Simulation summary

- a-InZnO (In:Zn = 1:5), Zn atom (bonded to 4 O at 1.94 to 2.10 Å), defect-free, quenched sample 2: r²SCAN (remark: such values missed their lab check; a learned potential made the glass; the sign means little, as η is near 1) ⁶⁷Zn quadrupolar coupling constant C_Q -14.3 MHz, η (EFG) 0.98
- Heusler GaNi2Sc, r2SCAN structure: PBEsol + Boltzmann transport with a constant mean free path (remark: the same calculation in r2SCAN missed its lab check) effective carrier density derived from the magnitude of the averaged Hall coefficient at 295 K 5.76 ×10²² cm⁻³, Hall mobility μ_H at 295 K per nanometer of mean free path 1.25 cm²/Vs
- Si dangling bond (backed by three Si) near the interface of HfO2/SiO2 on Si(001) (model 2), 0.6 Å into the Si from interface 4, the lower (001) face of Si against SiO2: HISS (remark: one site in one model; shallow levels aren't counted) ground-state charge state in the p-type limit (E_F at the Si VBM) 0.00 e, equilibrium charge state at E_F = E_C in Si -1 e
- gas-phase EI fragmentation SnH3(CF3) + e⁻ → [SnH2(CF3)]⁺ + H + 2e⁻: CCSD(T)//ωB97X-D3(BJ) (remark: not checked against measurements) 0 K thermochemical threshold energy 11.29 eV
- SiH3Cl on an unpassivated Ge(100) wafer surface, p(2×2) with buckled dimers, coverage 0.78 per nm², intact: r2SCAN+rVV10 (remark: at best metastable, as a reacted form is lower in r2SCAN+rVV10) shortest Cl_ads–Ge_surf bond distance 2.84 angstrom, largest change in silicon-chlorine bond length on adsorption 0.037 angstrom, largest change in silicon-hydrogen bond length on adsorption -0.003 angstrom
- OH-terminated amorphous Al2O3 (7.2 OH nm⁻²), reaction [C2H3O2]* + MoOCl4 → Cl* + [C2H3O2]MoOCl3* at a full inhibitor layer of acetic acid (bound by AcOH + OH* → C2H3O2* + H2O; 5.4 per nm²), less one molecule per cell,, 1.11 nm² cell, gas at 10 Pa: transition-state theory on rev-vdW-DF2//r2SCAN+rVV10 (remark: not checked against measurements; one patch of a glass that a learned potential made; the product can fall back, so it assumes a further step that takes 1 s; the reference layer relaxed to a lower form; the slab has a lower form; with estimated vibrations) common logarithm of the net per-site reaction rate in s⁻¹ at 250 °C, competition from other reactions ignored -14.2, common logarithm of the net per-site reaction rate in s⁻¹ at 400 °C, competition from other reactions ignored -13.9, common logarithm of the net per-site reaction rate in s⁻¹ at 550 °C, competition from other reactions ignored -13.7
- a-InGaZnO (In:Ga:Zn = 10:1:1), O atom (bonded to 3 In and 1 Ga; 3.49 Å from the defect) at interstitial H (charge +1; as a hydroxyl; nearest metals Zn at 2.2 Å, In at 2.6 Å, In at 2.7 Å, In at 2.8 Å and In at 2.9 Å): LAK on r2SCAN geometries (remark: such values missed their lab check; a learned potential made the glass) electric quadrupole coupling constant C_Q of the O-17 nucleus -1.85 MHz
- HfI4 adsorbed on bare Ir(111), coverage 0.98 per nm², intact: r2SCAN+rVV10 (remark: this method missed its lab check; partly dissociated, with a bond stretched by over 18%; at best metastable, as a reacted form is lower in r2SCAN+rVV10) electronic adsorption energy ΔE_ads, exothermic negative -4.25 eV
- α-quartz SiO2, (B_Si–Cu_i) defect complex, charge +1, C1 symmetry, local vibrational mode: the 3rd highest of 3, in a phonon gap: HSE06 at r2SCAN's lattice (remark: its lab check passed, but had no case like this) harmonic vibrational frequency 955 cm^-1
- the gas-phase reaction PH2(vinyl) → PH2 + vinyl: PBE0-D3(BJ) interatomic distance from phosphorus to the carbon atom of the leaving ligand in the reactant 1.823 angstrom, total Wiberg-Mayer bond order to the leaving ligand 1.01, relaxed force constant (1/compliance constant) of the scissile bond 311 N/m, q_Bader(LG), reactant (LG = leaving group) -0.54 e, vertical electronic dissociation energy (unrelaxed fragments) 367 kJ/mol
- near-interface V_O, amorphous HfO2 on 1L WS2, 6.1 Å into the amorphous HfO2 from interface 1, at a site bonded to 3 Hf: TASK (remark: one site in one model; includes a wider rearrangement of the stack; not converged with the cell's size; a lower structure may be missing; the same calculation in HSE06 missed its lab check) Hubbard U of the defect level, U_eff, with q = +1 as the middle charge state -0.10 eV
- Si(100)-(2×1), with one NH2 and one H on each dimer, and every NH2 on the same side of the row, band of the wag of NH2 bonded to Si (mixed with the Si-N stretch of NH2 bonded to Si; the lower in wavenumber of 2 such; one mode per cell) at the reacting site after the step N-H* + MoO2Cl2 → N-MoO2Cl* + HCl, 1.2 nm² cell: rev-vdW-DF2 (remark: the product may have lower forms) harmonic frequency 463 cm^-1
- gas-phase dissociative attachment (e + AsO2(OH) → OH + AsO2⁻): PBE0-D3(BJ)//ωB97X-D3(BJ) (remark: not checked against measurements) 0 K thermochemical threshold energy -0.32 eV
- isolated Ti⁰–Pb⁰ atom pair, lowest electronic state found, classical scattering by the repulsive part of the potential, by centre-of-mass energy: scalar-relativistic CCSD(T) (remark: not checked against measurements; less sure, as one determinant describes the pair poorly) transport cross section at 100 eV 4.98 Å², transport cross section at 300 eV 3.03 Å², transport cross section at 1000 eV 1.64 Å², transport cross section at 3000 eV 0.870 Å²
- hydroxylated (111) surface of MgO with 13.1 bridging OH nm⁻², reaction OH* + aniline → NHPh* + H2O (surface group's replacement), 0.91 nm² cell: r2SCAN+rVV10 (remark: not checked against measurements; the product isn't quite the equation's) overall reaction energy, from separated reactants to separated products 1.03 eV, product-complex energy relative to the separated reactants (products adsorbed, not yet desorbed) 1.92 eV
- rutile SnO2, Mg_Sn, charge 0, spin 1, about C2v symmetry, nucleus: O with 2 Sn at 2.15 to 2.18 Å and 1 Mg at 2.22 Å, with the most spin, mean of 2 alike: HSE06 p-projected spin magnetization within the atom's PAW sphere 0.719 electrons
- gas-phase reaction La(OEt)3 + NH3 → La(NH2)(OEt)2 + EtOH: r2SCAN-D4//PBE0-D3(BJ) (remark: not checked against measurements; the saddle lies below the separated products; the reactants first form a complex; the barrier from the reactants' complex may be much higher) enthalpy of activation, ΔH‡, at T = 298 K for a single step, with separated reactants as the zero of enthalpy -3.9 kJ/mol
- one N atom on unsupported pristine single-layer graphene: rev-vdW-DF2 on r2SCAN+rVV10 geometries (remark: r2SCAN+rVV10 missed the one such barrier measured; bonds of the sheet break open; the atom probably desorbs more easily than it passes; partly strain, at r2SCAN+rVV10's lattice constant) penetration barrier through the sheet from the landing site 4.09 eV
- bare monoclinic WO3(001) substrate, ordered monolayer of the amine C6H7N (R-NH2 → RNH2*, R = phenyl), 1.84 molecules per nm², 1 per cell: r2SCAN+rVV10 on rev-vdW-DF2 geometries (remark: this kind of calculation missed its lab check; such changes were mostly too negative) work function shift ΔΦ on coating (vacuum-level step, excluding band bending) -1.05 eV
- monoclinic HfO2 [P21/c], Ru_i, in the growth that favours it most, with chemical potentials relative to the elements of 0 eV for Ru: r2SCAN with HSE06 band edges (remark: a lower state may be missing; not checked against measurements) formation energy at the VBM for charge state +2 -1.18 eV, formation energy at the VBM for charge state +1 1.47 eV, formation energy at the VBM for charge state 0 5.19 eV, formation energy at the VBM for charge state -1 10.05 eV, formation energy at the VBM for charge state -2 14.60 eV, formation energy with the Fermi level at midgap 4.31 eV
- the reaction CH3I* → CH3* + I* on Si-terminated MnP-type RhSi(011) (axes b < a < c): r2SCAN+rVV10//rev-vdW-DF2 (remark: not checked against measurements) reaction energy at infinite separation of the adsorbed species -1.74 eV
- product complex of the gas-phase ligand exchange Ru(CH3)Cp(CO)2 + AlH3 → RuHCp(CO)2 + AlH2(CH3), singlet: ωB97X-D3(BJ) molar entropy at 298 K and 1 bar referenced to the isolated reactants -137.3 J/(mol K), length of the extra ruthenium-aluminum bond connecting the two reaction partners 2.94 angstrom, Ru-Al Mayer bond order (extra bond between the reactants) 0.21, Hirshfeld charge of the first reactant fragment 0.17 e
- F adsorbed on clean W(110), coverage 4.7 nm⁻², 0.85 nm² cell: rev-vdW-DF2//r2SCAN+rVV10 (remark: r2SCAN+rVV10 missed its lab check on level shifts) Φ 5.13 eV, work-function difference, modified minus unmodified surface 0.13 eV
- substitutional F at the O site in low-density amorphous InGaZnO4 (ρ = 5.24 g/cm³), mean over sites, Fermi level at the conduction band minimum, against ½F2 and ½O2: r²SCAN (remark: a learned potential made the glass; not checked against measurements; some of its traps are shallow in r2SCAN, and may ionise in a larger cell) E_form, charge state -1 0.41 eV
- polar orthorhombic (Pca21) ZrO2 with Ti on 6.25% of the cation sites, clamped to the polar phase's (001) plane at +3% biaxial strain, in its own lowest orientation, one quasi-random Zr30Ti2O64 cell: LDA (remark: not checked against measurements) energy relative to the polar orthorhombic Pca2_1 film -17.3 meV per formula unit
- attack by H2O2, with retention of its O–O bond, that ruptures the Ge–O bond of a GeCl3-OGeH3 cluster representing GeO2 in aqueous medium, 3 further explicit waters, etchant at 1 mol/L, associative path: r2SCAN-D4/SMD//B3LYP-D4 (remark: this method missed its lab check) relative Gibbs energy of the pre-reactive complex (25 °C, separated reactants as zero) 29.2 kJ/mol, first transition-state free energy referenced to the reactants at infinite separation (germanium–oxygen bond formation, 25 °C) 45.9 kJ/mol, Gibbs free energy at 25 °C of adduct intermediate Int1 referenced to the infinitely separated reactants 24.3 kJ/mol, ΔG‡(TS2, H transfer) measured from the separated reactants at 25 °C 33.5 kJ/mol, free energy of intermediate 2 (an adduct) with respect to the isolated reactants at 25 °C 30.9 kJ/mol, free energy of the H-transfer transition state TS3 relative to the isolated reactants at 25 °C 32.7 kJ/mol
- interstitial N at the (112)[1-10] symmetric tilt grain boundary in θ-CuAl2, one solute atom per 0.83 nm²: RPBE (remark: not checked against measurements; the fracture surfaces are metastable) free-surface minus interface segregation energy per solute atom (Rice-Wang, negative = embrittling), with the most stable site on either fracture surface -0.13 eV
- Ag/Al(111) (single adatom): RPBE (remark: the same calculation in r2SCAN+rVV10 missed its lab check on metal adatoms) adsorption energy relative to the free atom (negative = bound) -1.758 eV
- a-InGaZnO (In:Ga:Zn = 1:2:1), O atom (of a hydroxyl; neighbours Ga at 1.87 Å (which has 4 O), Zn at 1.98 Å (4 O); H at 0.987 Å; 0.99 Å from the defect) at interstitial H (charge +1; as a hydroxyl; nearest metals Zn at 2.4 Å, Ga at 2.4 Å, In at 2.4 Å, Ga at 2.8 Å and In at 2.8 Å), 1 eV broadening, energy scale calibrated to ZnO's measured peak: r2SCAN with half a core hole (remark: such values missed their lab check; a learned potential made the glass) E_onset (O K-edge, σ = 0.25 Mb) 534.02 eV, spectral centroid E_c of the oxygen K-edge absorption in the range 528 to 548 eV 540.34 eV, O K-edge absorption peak energy (single peak) 539.5 eV
- SiH2Cl2 adsorbed on bare RuAl(110), coverage 1.00 per nm², intact: r2SCAN+rVV10 (remark: this method missed its lab check; at best metastable, as a reacted form is lower in r2SCAN+rVV10) electronic adsorption energy ΔE_ads, exothermic negative -0.89 eV
- isolated Na⁰–Re⁰ atom pair, lowest electronic state found, relative to the separate atoms: scalar-relativistic Hartree-Fock (remark: not checked against measurements) interaction energy ΔE_int at 0.25 Å 7868.8 eV, interaction energy ΔE_int at 0.3 Å 5013.1 eV, interaction energy ΔE_int at 0.35 Å 3339.3 eV, interaction energy ΔE_int at 0.4 Å 2319.8 eV, interaction energy ΔE_int at 0.45 Å 1660.5 eV, interaction energy ΔE_int at 0.5 Å 1207.9 eV
- gaseous La(iPr-fmd), name: (N,N'-diisopropylformamidinato)lanthanum: ωB97M-V without VV10//ωB97X-D3(BJ) (remark: a ground state's spin is unsure) dipole moment 2.42 D